## orthorhombic IrSi (space group #62), MnP structure with b < a < c, sheared on the (001) plane in the [010] direction, remaining stresses relaxed to zero
r²SCAN results
Ir-Si bond length (most elongated bond of this type) under a shear strain of 0%: 2.554 Å
Ir-Si bond length (most elongated bond of this type) under a shear strain of 1.4%: 2.559 Å
Ir-Si bond length (most elongated bond of this type) under a shear strain of 3.5%: 2.566 Å
Ir-Si bond length (most elongated bond of this type) under a shear strain of 7%: 2.582 Å
Ir-Si bond length (most elongated bond of this type) under a shear strain of 10.5%: 2.611 Å
Ir-Si bond length (most elongated bond of this type) under a shear strain of 12.2%: 2.646 Å